Calculations on wurtzite AlN co-doped with Zn (25% of cation sites) and Mo (8.33% of cation sites) (stress-free, one quasi-random Al32Zn12Mo4N48 cell) with r²SCAN+rVV10 yield a density (ρ) of 4.238 g/cm³. With r²SCAN+rVV10, we obtain for polar orthorhombic (Pca21) ZrO2 with La on 6.25% of the cation sites, Gd on 6.25% of the cation sites and compensating vacancies on 3.12% of the O sites (stress-free, one quasi-random Zr28La2Gd2O62 cell) (remark: the polar phase is strongly distorted) a density (ρ) of 6.142 g/cm³ and an ω_eff of the polar phonons of 258 cm⁻¹.